Simulation summary

- a Si dangling bond (backed by three Si) near the interface of HfSiO4 on Si(001), 0.6 Å into the Si from interface 1, the upper (001) face of Si against HfSiO4, total charge 0, reaction: Si-H → bare Si + H in a nearby bond: r²SCAN (remark: one path at one site in one model; only H's modes are counted; the same calculation in HSE06 missed its lab check) zero-point correction to the forward barrier (with hydrogen) -0.072 eV, zero-point correction to the forward barrier (with deuterium) -0.051 eV, zero-point correction to the reverse barrier (with hydrogen) -0.065 eV, zero-point correction to the reverse barrier (with deuterium) -0.046 eV, zero-point correction to the reaction energy (with hydrogen) -0.008 eV, zero-point correction to the reaction energy (with deuterium) -0.006 eV
- vacant O site near the junction of Si4O5N2 with the (001) surface of Si, 4.7 Å into the amorphous Si4O5N2 from interface 1, total charge +1, reaction: among the atoms of Si-H-Si, a step that breaks Si-H and forms N-H: r²SCAN (remark: one path at one site in one model; a more direct path may be much lower; the products have a lower arrangement; only H's modes are counted; not checked against measurements) zero-point correction to the forward barrier (with hydrogen) -0.084 eV, zero-point correction to the forward barrier (with deuterium) -0.059 eV, zero-point correction to the reverse barrier (with hydrogen) -0.182 eV, zero-point correction to the reverse barrier (with deuterium) -0.129 eV, zero-point correction to the reaction energy (with hydrogen) 0.098 eV, zero-point correction to the reaction energy (with deuterium) 0.069 eV
- a C dangling bond (backed by three Si) near the interface of SiO2 on the polar faces of 4H-SiC, 0.8 Å into the 4H-SiC from interface 2, the C face, (000-1), of 4H-SiC against SiO2, total charge 0, reaction: C-H → bare C + H in a nearby bond: r²SCAN (remark: one path at one site in one model; only H's modes are counted; the same calculation in HSE06 missed its lab check) zero-point correction to the forward barrier (with hydrogen) -0.136 eV, zero-point correction to the forward barrier (with deuterium) -0.096 eV, zero-point correction to the reverse barrier (with hydrogen) -0.125 eV, zero-point correction to the reverse barrier (with deuterium) -0.088 eV, zero-point correction to the reaction energy (with hydrogen) -0.012 eV, zero-point correction to the reaction energy (with deuterium) -0.008 eV
- •Ga≡N3 defect near the interface of Si3N4 on polar-face GaN, 0.6 Å into the GaN from interface 1, the Ga face, (0001), of GaN against Si3N4, total charge 0, reaction: Ga-H → bare Ga + H on a nearby anion: r²SCAN (remark: one path at one site in one model; a route with other bond changes is lower; only H's modes are counted; not checked against measurements) zero-point correction to the forward barrier (with hydrogen) -0.044 eV, zero-point correction to the forward barrier (with deuterium) -0.031 eV, zero-point correction to the reverse barrier (with hydrogen) -0.177 eV, zero-point correction to the reverse barrier (with deuterium) -0.125 eV, zero-point correction to the reaction energy (with hydrogen) 0.133 eV, zero-point correction to the reaction energy (with deuterium) 0.094 eV
- V_O near the interface of an amorphous Al2O3 layer on bixbyite In2O3(001), 5.2 Å into the amorphous Al2O3 from interface 1, total charge +2, reaction: H in the O vacancy + H on a nearby anion → the vacancy + H2: r²SCAN (remark: one path at one site in one model; only H's modes are counted, with one too many at the saddle; not checked against measurements) zero-point correction to the forward barrier (with hydrogen) -0.114 eV, zero-point correction to the forward barrier (with deuterium) -0.081 eV, zero-point correction to the reverse barrier (with hydrogen) -0.054 eV, zero-point correction to the reverse barrier (with deuterium) -0.038 eV, zero-point correction to the reaction energy (with hydrogen) -0.060 eV, zero-point correction to the reaction energy (with deuterium) -0.042 eV
- an As dangling bond (backed by one As, one Ga and one In) near the interface of Al2O3 on As-terminated In0.5Ga0.5As(001), 1.3 Å into the In0.5Ga0.5As from interface 1, the upper As-terminated (001) face of In0.5Ga0.5As against Al2O3, total charge +1, reaction: As-H → bare As + H in a nearby bond: r²SCAN (remark: one path at one site in one model; the bonds that change differ from those named; a higher saddle may be missing; only H's modes are counted, with one too many at the saddle; not checked against measurements) zero-point correction to the forward barrier (with hydrogen) -0.030 eV, zero-point correction to the forward barrier (with deuterium) -0.021 eV, zero-point correction to the reverse barrier (with hydrogen) -0.031 eV, zero-point correction to the reverse barrier (with deuterium) -0.022 eV, zero-point correction to the reaction energy (with hydrogen) 0.001 eV, zero-point correction to the reaction energy (with deuterium) 0.001 eV
- N(Si)2 dangling-bond defect near the Si(001)/Si3N4 interface, 3.3 Å into the amorphous Si3N4 from interface 1, total charge 0, reaction: N-H + H′2 → N-H′ + HH′: r²SCAN (remark: one path at one site in one model; only H's modes are counted; not checked against measurements) zero-point correction to the forward barrier (with hydrogen) -0.132 eV, zero-point correction to the forward barrier (with deuterium) -0.093 eV, zero-point correction to the reverse barrier (with hydrogen) -0.098 eV, zero-point correction to the reverse barrier (with deuterium) -0.069 eV, zero-point correction to the reaction energy (with hydrogen) -0.034 eV, zero-point correction to the reaction energy (with deuterium) -0.024 eV
- regular O atom near the a-HfO2/a-InGaZnO4 interface, 0.0 Å into the amorphous HfO2 from interface 1, total charge +1, reaction: O-H → H on another O, sought towards the channel's middle: r²SCAN (remark: one path at one site in one model; may include a change elsewhere in the stack; only H's modes are counted; not checked against measurements) zero-point correction to the forward barrier (with hydrogen) -0.146 eV, zero-point correction to the forward barrier (with deuterium) -0.103 eV, zero-point correction to the reverse barrier (with hydrogen) -0.146 eV, zero-point correction to the reverse barrier (with deuterium) -0.103 eV, zero-point correction to the reaction energy (with hydrogen) 0.000 eV, zero-point correction to the reaction energy (with deuterium) 0.000 eV
- SiO2 on Si0.75Ge0.25(001) coherently strained to Si, Si dangling bond (backed by two Si and one Ge, a model of the Pb1 centre) near the interface, 1.0 Å into the Si0.75Ge0.25 from interface 1, total charge +1, reaction: Si-H + H in a bond of the channel → bare Si + H2: r²SCAN (remark: one path at one site in one model; an end point may not be fully relaxed; the reactants have a lower arrangement; only H's modes are counted; the same calculation in HSE06 missed its lab check) zero-point correction to the forward barrier (with hydrogen) -0.070 eV, zero-point correction to the forward barrier (with deuterium) -0.050 eV, zero-point correction to the reverse barrier (with hydrogen) -0.033 eV, zero-point correction to the reverse barrier (with deuterium) -0.023 eV, zero-point correction to the reaction energy (with hydrogen) -0.037 eV, zero-point correction to the reaction energy (with deuterium) -0.026 eV
- an O vacancy near the interface of amorphous Al2O3 on amorphous In3GaZn2O8, 5.2 Å into the amorphous Al2O3 from interface 1, total charge 0, reaction: the O vacancy + H2 → 2 H on its cations: r²SCAN (remark: one path at one site in one model; may include a change elsewhere in the stack; only H's modes are counted; not checked against measurements) zero-point correction to the forward barrier (with hydrogen) -0.166 eV, zero-point correction to the forward barrier (with deuterium) -0.118 eV, zero-point correction to the reverse barrier (with hydrogen) -0.170 eV, zero-point correction to the reverse barrier (with deuterium) -0.121 eV, zero-point correction to the reaction energy (with hydrogen) 0.004 eV, zero-point correction to the reaction energy (with deuterium) 0.003 eV
- an N dangling bond (backed by two Si) near the interface of nitrided SiO2 on Si(001), 1.9 Å into the amorphous SiO2 from interface 2, total charge 0, reaction: N-H → bare N + H in a nearby bond: r²SCAN (remark: one path at one site in one model; only H's modes are counted; not checked against measurements) zero-point correction to the forward barrier (with hydrogen) -0.185 eV, zero-point correction to the forward barrier (with deuterium) -0.131 eV, zero-point correction to the reverse barrier (with hydrogen) -0.099 eV, zero-point correction to the reverse barrier (with deuterium) -0.070 eV, zero-point correction to the reaction energy (with hydrogen) -0.086 eV, zero-point correction to the reaction energy (with deuterium) -0.061 eV
- an N vacancy near the interface of amorphous Al2O3 on amorphous Si3N4, 0.3 Å into the amorphous Si3N4 from interface 1, total charge +2, reaction: H in the N vacancy → the vacancy + H on a nearby anion: r²SCAN (remark: one path at one site in one model; only H's modes are counted; not checked against measurements) zero-point correction to the forward barrier (with hydrogen) -0.088 eV, zero-point correction to the forward barrier (with deuterium) -0.062 eV, zero-point correction to the reverse barrier (with hydrogen) -0.156 eV, zero-point correction to the reverse barrier (with deuterium) -0.110 eV, zero-point correction to the reaction energy (with hydrogen) 0.068 eV, zero-point correction to the reaction energy (with deuterium) 0.048 eV
- oxygen vacancy (V_O) close to the interface between amorphous HfO2 and amorphous In2O3, 1.0 Å into the amorphous HfO2 from interface 1, total charge +2, reaction: among the atoms of H in the O vacancy + H on a nearby anion, a step that breaks In-H, Hf-H and O-H and forms In-H, Hf-H and O-H: r²SCAN (remark: one path at one site in one model; a more direct path may be much lower; only H's modes are counted; not checked against measurements) zero-point correction to the forward barrier (with hydrogen) -0.065 eV, zero-point correction to the forward barrier (with deuterium) -0.046 eV, zero-point correction to the reverse barrier (with hydrogen) -0.064 eV, zero-point correction to the reverse barrier (with deuterium) -0.046 eV, zero-point correction to the reaction energy (with hydrogen) 0.000 eV, zero-point correction to the reaction energy (with deuterium) 0.000 eV
- near-interface Si dangling bond backed by three C, Al2O3 on 4H-SiC(0001), 0.8 Å into the 4H-SiC from interface 1, the Si face, (0001), of 4H-SiC against Al2O3, total charge 0, reaction: Si-H → bare Si + H in a nearby bond: r²SCAN (remark: one path at one site in one model; the bonds that change differ from those named; only H's modes are counted, with one too many at the saddle; the same calculation in HSE06 missed its lab check) zero-point correction to the forward barrier (with hydrogen) 0.048 eV, zero-point correction to the forward barrier (with deuterium) 0.034 eV, zero-point correction to the reverse barrier (with hydrogen) 0.001 eV, zero-point correction to the reverse barrier (with deuterium) 0.001 eV, zero-point correction to the reaction energy (with hydrogen) 0.046 eV, zero-point correction to the reaction energy (with deuterium) 0.033 eV
- dangling bond on Si back-bonded to one Ge, one O and one Si near the interface between SiO2 and Si0.5Ge0.5(001) strained to the Si lattice, 0.7 Å into the Si0.5Ge0.5 from interface 2, total charge +1, reaction: Si-H → bare Si + H in a nearby bond: r²SCAN (remark: one path at one site in one model; the products have a lower arrangement; only H's modes are counted; the same calculation in HSE06 missed its lab check) zero-point correction to the forward barrier (with hydrogen) -0.097 eV, zero-point correction to the forward barrier (with deuterium) -0.069 eV, zero-point correction to the reverse barrier (with hydrogen) -0.043 eV, zero-point correction to the reverse barrier (with deuterium) -0.031 eV, zero-point correction to the reaction energy (with hydrogen) -0.054 eV, zero-point correction to the reaction energy (with deuterium) -0.038 eV
- N vacancy near the interface of Si3N4 on the polar faces of Al0.25Ga0.75N, 3.4 Å into the amorphous Si3N4 from interface 1, the metal face, (0001), of Al0.25Ga0.75N against Si3N4, total charge +2, reaction: H in the N vacancy → the vacancy + H on a nearby anion: r²SCAN (remark: one path at one site in one model; only H's modes are counted; not checked against measurements) zero-point correction to the forward barrier (with hydrogen) -0.070 eV, zero-point correction to the forward barrier (with deuterium) -0.049 eV, zero-point correction to the reverse barrier (with hydrogen) -0.193 eV, zero-point correction to the reverse barrier (with deuterium) -0.136 eV, zero-point correction to the reaction energy (with hydrogen) 0.123 eV, zero-point correction to the reaction energy (with deuterium) 0.087 eV
- germanium dangling bond with two Si back-bonds and one Ge back-bond near the SiO2/Si0.25Ge0.75(001) interface, Si0.25Ge0.75 relaxed, 0.9 Å into the Si0.25Ge0.75 from interface 1, total charge 0, reaction: Ge• + H2 → Ge-H + H: r²SCAN (remark: one path at one site in one model; the released atom ends up bonded, not free; only H's modes are counted; the same calculation in HSE06 missed its lab check) zero-point correction to the forward barrier (with hydrogen) -0.090 eV, zero-point correction to the forward barrier (with deuterium) -0.064 eV, zero-point correction to the reverse barrier (with hydrogen) -0.165 eV, zero-point correction to the reverse barrier (with deuterium) -0.117 eV, zero-point correction to the reaction energy (with hydrogen) 0.075 eV, zero-point correction to the reaction energy (with deuterium) 0.053 eV
- dangling bond of Si3≡Si• type near the Si(001)/Al2O3 interface, 0.9 Å into the Si from interface 1, the upper (001) face of Si against Al2O3, total charge 0, reaction: Si-H → H in one of that atom's back bonds: r²SCAN (remark: one path at one site in one model; only H's modes are counted; the same calculation in HSE06 missed its lab check) zero-point correction to the forward barrier (with hydrogen) -0.048 eV, zero-point correction to the forward barrier (with deuterium) -0.034 eV, zero-point correction to the reverse barrier (with hydrogen) -0.051 eV, zero-point correction to the reverse barrier (with deuterium) -0.036 eV, zero-point correction to the reaction energy (with hydrogen) 0.002 eV, zero-point correction to the reaction energy (with deuterium) 0.002 eV
- dangling bond on a Ga atom back-bonded to two As and one O, near the interface between Al2O3 and GaAs(001) terminated by Ga, 0.8 Å into the GaAs from interface 1, the upper cation-terminated (001) face of GaAs against Al2O3, total charge 0, reaction: Ga-H + HF → Ga-F + H2: r²SCAN (remark: one path at one site in one model; the start is hardly a minimum; the products have a lower arrangement; only H's modes are counted, with one too many at the saddle; not checked against measurements) zero-point correction to the forward barrier (with hydrogen) 0.001 eV, zero-point correction to the forward barrier (with deuterium) 0.001 eV, zero-point correction to the reverse barrier (with hydrogen) 0.073 eV, zero-point correction to the reverse barrier (with deuterium) 0.051 eV, zero-point correction to the reaction energy (with hydrogen) -0.072 eV, zero-point correction to the reaction energy (with deuterium) -0.051 eV
- oxygen vacancy (V_O) close to the interface between amorphous Al2O3 and amorphous InGaZn4O7, 0.1 Å into the amorphous Al2O3 from interface 1, total charge +1, reaction: H in the O vacancy → the vacancy + H on a nearby anion: r²SCAN (remark: one path at one site in one model; only H's modes are counted; not checked against measurements) zero-point correction to the forward barrier (with hydrogen) -0.038 eV, zero-point correction to the forward barrier (with deuterium) -0.027 eV, zero-point correction to the reverse barrier (with hydrogen) -0.182 eV, zero-point correction to the reverse barrier (with deuterium) -0.128 eV, zero-point correction to the reaction energy (with hydrogen) 0.144 eV, zero-point correction to the reaction energy (with deuterium) 0.102 eV
- an O vacancy near the interface of amorphous HfO2 on amorphous InGa3Zn2O8, 2.5 Å into the amorphous InGa3Zn2O8 from interface 1, total charge 0, reaction: the O vacancy + H2 → 2 H on its cations: r²SCAN (remark: one path at one site in one model; only H's modes are counted; not checked against measurements) zero-point correction to the forward barrier (with hydrogen) -0.051 eV, zero-point correction to the forward barrier (with deuterium) -0.036 eV, zero-point correction to the reverse barrier (with hydrogen) -0.044 eV, zero-point correction to the reverse barrier (with deuterium) -0.031 eV, zero-point correction to the reaction energy (with hydrogen) -0.007 eV, zero-point correction to the reaction energy (with deuterium) -0.005 eV
- an O vacancy near the interface of amorphous SiO2 on amorphous InGaZnO4, 5.9 Å into the amorphous SiO2 from interface 2, total charge +1, reaction: Si-H-Si → Si-Si + H on a nearby anion: r²SCAN (remark: one path at one site in one model; only H's modes are counted; not checked against measurements) zero-point correction to the forward barrier (with hydrogen) -0.099 eV, zero-point correction to the forward barrier (with deuterium) -0.070 eV, zero-point correction to the reverse barrier (with hydrogen) -0.159 eV, zero-point correction to the reverse barrier (with deuterium) -0.113 eV, zero-point correction to the reaction energy (with hydrogen) 0.060 eV, zero-point correction to the reaction energy (with deuterium) 0.042 eV
- ordinary Al–O bond in the vicinity of the interface of amorphous HfO2 on amorphous Al2O3, 0.3 Å into the amorphous Al2O3 from interface 2, total charge 0, reaction: Al-O + H2O → Al-OH + H-O: r²SCAN (remark: one path at one site in one model; only H's modes are counted; not checked against measurements) zero-point correction to the forward barrier (with hydrogen) -0.150 eV, zero-point correction to the forward barrier (with deuterium) -0.106 eV, zero-point correction to the reverse barrier (with hydrogen) -0.124 eV, zero-point correction to the reverse barrier (with deuterium) -0.088 eV, zero-point correction to the reaction energy (with hydrogen) -0.025 eV, zero-point correction to the reaction energy (with deuterium) -0.018 eV
- •Ge≡O3 defect near the GeO2/Ge(111) interface, 5.9 Å into the amorphous GeO2 from interface 2, total charge 0, reaction: Ge• + H2 → Ge-H + H: r²SCAN (remark: one path at one site in one model; only H's modes are counted; not checked against measurements) zero-point correction to the forward barrier (with hydrogen) -0.084 eV, zero-point correction to the forward barrier (with deuterium) -0.059 eV, zero-point correction to the reverse barrier (with hydrogen) -0.033 eV, zero-point correction to the reverse barrier (with deuterium) -0.023 eV, zero-point correction to the reaction energy (with hydrogen) -0.051 eV, zero-point correction to the reaction energy (with deuterium) -0.036 eV